Calculated properties

Compound  Symmetry  Case  Method  Remark  Result
Ga$_3$RuCa$_2$  P6$_3$/mmc, #194  -  HSE06  -  calculated band gap 0.00 eV
IrRh2NiAl4  R-3m  (10-10) surface, 4.8 Å film  PBEsol  -  calculated band gap 0.00 eV
(010) SnAu$_3$Mg$_2$Sr$_3$ surface  Amm2, #38  6.7 Å thick film  WC  -  calculated band gap 0.00 eV
SnHf$_2$S$_5$Se  Cm, #8  -  HSE06+D3  -  calculated band gap 1.48 eV
IrLa$_3$O$_7$  Cmcm, #63  -  LDA  doubtful: it includes the strain energy of another functional's geometry  energy of formation -3.00 eV/atom
Nb$_3$As$_2$P  Imm2, #44  $\mathrm{Va_{Nb}}^{×}$ center (site 2 of 4), 36-atom cell, μ$_i$ = μ$_i$(pure element)  HSE06  doubtful: it includes the strain energy of another functional's geometry  defect formation energy 4.92 eV
CuCo$_2$Ti$_3$  P$\bar{3}$m1, #164  -  PBEsol+DMFT  -  calculated band gap 0.00 eV
Ag$_3$PSe$_4$  P$\bar{4}$3n, #218  $\mathrm{Sn_{P}}$ center, 1 in every 4 substituted  mBEEF  doubtful: it includes the strain energy of another functional's geometry  substitution energy -0.13 eV
InNb$_5$  P4/mmm, #123  -  r2SCAN  -  lattice constant a 3.418 Å; lattice constant c 9.550 Å; density 8.622 g/cm³; mean distance to the nearest neighbour 2.857 Å; shortest distance between two atoms 2.819 Å
(110) Heusler InAu$_2$Er surface  -  4.9 Å thick film  r2SCAN  doubtful: this method may have relaxed the cell to another structure than the given one  work function 3.80 eV
Zn$_2$HgSSe$_2$  I$\bar{4}$m2, #119  $\mathrm{Hg_{Se}}^{×}$ center, 30-atom cell, μ$_i$ = μ$_i$(pure element)  PET-OMat-S+D3(BJ) (machine-learned potential)  -  defect formation energy 2.18 eV
Pt$_8$YLa$_3$  Cm, #8  $\mathrm{Ba_{La}}$ center (next to 4 La and 12 Pt), 1 in every 9 substituted  HSE06  doubtful: the average over energy may be far from the value at the Fermi level itself, and can even change the other way  density of states within about 0.4 eV of the Fermi level 0.366 states/eV per atom
IrFe$_4$  I4/m, #87  -  PBEsol  without LO-TO splitting  top optical phonon 298 cm-1
Ta2BP  P63/mmc  (11-20) surface, 6.6 Å film  PBEsol  -  surface energy 3.39 J/m2
CaHfV2O8  I-4m2  (100) surface, 3.5 Å film  PBEsol+U  -  calculated band gap 2.90 eV
NbSi$_4$C$_5$  I$\bar{4}$m2, #119  $\mathrm{Va_{Si}}^{×}$ center (site 2 of 2), 50-atom cell, μ$_i$ = μ$_i$(pure element)  PET-OMat-S (machine-learned potential)  -  defect formation energy 4.68 eV
LiO3  Imm2  (100) surface, 5.4 Å film  LDA  doubtful: it includes the strain energy of another functional's geometry  surface energy 0.28 J/m2
TiHfSb  P4/nmm, #129  $\mathrm{Hf_{Sb}}^{×}$ center, 24 atoms/cell  LDA  -  density of states within about 0.4 eV of the Fermi level 0.838 states/eV per atom
V$_2$Ga$_2$O$_7$  C2/m, #12  -  PBEsol  -  volume 11.5 Å³/atom
(11$\bar{2}$0) Er$_2$O$_2$Se surface  P$\bar{3}$m1, #164  3.7 Å thick film  PBEsol  -  electron affinity 4.44 eV
Nb$_3$S$_4$  P6$_3$/m, #176  $\mathrm{La_{Nb}}$ center, 8.33% La substitution  HSE06  -  density of states within about 0.4 eV of the Fermi level 0.198 states/eV per atom
HfAg$_2$BaSe$_4$  I222, #23  -  r2SCAN  -  volume 28.4 Å³/atom
(001) pyroxene-type GaBiO$_3$ surface  -  14.9 Å thick film  HISS  -  calculated smallest direct gap 3.548 eV
hexagonal MgB$_2$  -  $\mathrm{Sc_{Mg}}$ center, 1 in every 24 substituted  rev-vdW-DF2  doubtful: it includes the strain energy of another functional's geometry  substitution energy -2.43 eV